Simulation summary

* VPd6Au2 (C2/m): hybrid DFT (HSE06) (remark: doubtful: the run may have ended in a false, metastable or unconverged electronic or spin state) magnetization M 0.22 Bohr magnetons per atom
* InSbSe3 (P3m1): MACE-MPA-0+D3(BJ) (machine-learned potential) E_f -0.42 eV/atom
* MoNi7 (P-6m2): optB86b-vdW E_f -0.01 eV/atom
* MnPt4CoNi3 (Imm2), (001) plane strained biaxially by +3%: N12 magnetization M 0.87 Bohr magnetons per atom
* Cd3SSe2 (P3m1): TM hole effective mass (harmonic mean over directions) 0.296 m0
* Lu3BiO6 (R-3): SevenNet-0 (machine-learned potential) E_f -3.02 eV/atom
* CdPbMg2O4 (Pmm2): rev-vdW-DF2 (remark: doubtful) hole effective mass (harmonic mean over directions) 2.019 m0
* KTlO (C2/m), -2.4% strain applied along the [010] axis: mBJ calculated Eg^dir 2.680 eV
* TiRh2B4 (Immm): DFT (r2SCAN) (remark: doubtful: it includes the strain energy of another functional's geometry) E_f -0.65 eV/atom
* tetragonal PtS: DFT (LDA) calculated Eg^dir 0.335 eV [measured: optical gap = 0.8 eV (298 K)]
* ScAlCl6, ultrathin sheet, both in-plane lattice constants changed by +3%: DFT-PBEsol E_vac − E_VBM 8.13 eV
* HfZrSTeSe2 (Pm), (100) plane strained biaxially by -0.75%: rev-vdW-DF2 mean density of states in a window of roughly ±0.2 eV centred on EF 0.161 states/eV per atom, energy relative to the unstrained structure 1.177 meV/atom, mean in-plane normal stress in the tension-positive convention -0.864 GPa
* CoCuIn (I4mm), under an applied pressure of 4 GPa: WC volume per atom 13.6 Å³/atom
* IrCo11 (P-62m): DFT-PBEsol E_f 0.01 eV/atom
* HfTiZr2S8 (C2): DD-r2SCANH calculated bandgap energy 1.31 eV
* FeCoIn (P63/mmc): DFT (LDA) (remark: doubtful: it includes the strain energy of another functional's geometry) E_f 0.23 eV/atom
* BaSc2Te4O12 (P-1): sX-LDA calculated bandgap energy 4.44 eV
* PtGeO (Pca21): hybrid DFT (HSE06) CBM effective mass 0.28 m0
* Ti2CoZn (P4/mmm): PET-OMat-S (machine-learned potential) volume per atom 14.4 Å³/atom
* PuIn3 (P4/mmm), +2.4% biaxial strain in the (001) plane: MS0 (remark: not the ground state) mean density of states in a window of roughly ±0.4 eV centred on EF 1.992 states/eV per atom, highest spin moment of any atom 5.362 μ_B
* Rh2Cu7 (Fmmm): DFT-PBEsol volume per atom 11.9 Å³/atom
* MgCd2Hg2Te5 (I-4m2), -1% strain applied along the [001] axis: DFT (r2SCAN) energy relative to the unstrained structure 0.260 meV/atom, σ (uniaxial, tension positive) -0.217 GPa
* Na2Sb2TeSe3 (P1): DFT-PBEsol E_f -0.56 eV/atom
* Ca10N4SeS3 (P1): DFT (r2SCAN) E_f -1.55 eV/atom